When an O atom (bonded to 3 Ga; 2.79 Å from the defect) at an O vacancy (charge 0; the missing O was bonded to 3 Ga; nearest metals Ga at 1.4 Å, Ga at 1.6 Å, Ga at 2.1 Å, Ga at 2.8 Å and Ga at 3.4 Å) in amorphous In-Ga-Zn oxide (In:Ga:Zn = 1:4:1) is calculated with DFT-r2SCAN (remark: not checked against measurements; a learned potential made the glass; with the core hole its sign may differ), the initial-state O 1s binding-energy shift (relative to its element's mean in the defect-free film) is 0.00 eV and the initial-state O 1s binding-energy shift (relative to the same atom without the defect) is -0.23 eV.

We ran transition-state theory on rev-vdW-DF2//r2SCAN+rVV10 on the reaction triazole → C2H2N3* + H* (by N-H scission, opening one of the surface's Si-O bonds; triazole = 1,2,4-triazole) on amorphous SiO2 with 4.1×10¹⁴ OH/cm² (in-plane cell area 1.45 nm², pressure of the gas 10 Pa) (remark: this method missed its lab check on sticking probabilities; one patch of a glass that a learned potential made; the product can fall back, so it assumes a further step that takes 1 s; the slab has a lower form; with estimated vibrations) and found that its log10 of the net rate per site in s⁻¹, ignoring competing reactions (150 °C) is -15.8, its log10 of the net rate per site in s⁻¹, ignoring competing reactions (250 °C) is -15.4, its log10 of the net rate per site in s⁻¹, ignoring competing reactions (350 °C) is -15.3 and its log10 of the net rate per site in s⁻¹, ignoring competing reactions (450 °C) is -15.3.

When the reaction Ru(chd)(CO)3 → Ru(chd)(CO)2* + CO (Ru(chd)(CO)3 = tricarbonyl(1,3-cyclohexadiene)ruthenium) on amorphous Al2O3 with 7.2×10¹⁴ OH/cm² (lateral cell area: 1.11 nm²) is calculated with r2SCAN+rVV10 (remark: this method missed its lab check on barriers; one patch of a glass that a learned potential made; other bonds change too; the slab has a lower form), the activation barrier (from the adsorbed state) is 1.49 eV and the transition-state energy (relative to the separated reactants) is 0.55 eV.

We ran harmonic transition-state theory on rev-vdW-DF2 on the decomposition of adsorbed CH3F to adsorbed CH3 and adsorbed F on the silicon-terminated (10-11) face of hexagonal MoSi2 (remark: this method missed its lab check on barriers) and found that its log10 of the forward rate constant in s⁻¹ (200 °C) is 5.1, its log10 of the forward rate constant in s⁻¹ (300 °C) is 6.3, its log10 of the forward rate constant in s⁻¹ (400 °C) is 7.2, its log10 of the backward rate constant in s⁻¹ (300 °C, per site at unit coverages) is -10.9 and its log10 of the reaction probability per collision from the gas (300 °C) is -5.9.